The reaction O-H* + SnCl4 → O-SnCl3* + HCl on methylated a-SiO₂ (SiOCH model) with 2.8 Si-CH₃ and 1.4 OH per nm² (surface cell area 1.45 nm², p = 10 Pa) was studied in transition-state theory on ωB97M-V//r²SCAN+rVV10 (remark: not checked against measurements; one patch of a glass that a learned potential made; the slab may have a lower form), where its Arrhenius activation energy of desorption of the gaseous product (250 °C) equals 0.23 eV and its log10 of the rate constant of desorption of the gaseous product in s⁻¹ (250 °C) equals 12.3.